DFT results

Q: What does r²SCAN+D4 give for the (0001) surface of PrSiC6 [P6/mmm]?
A: The E_surf is 0.19 J m-2.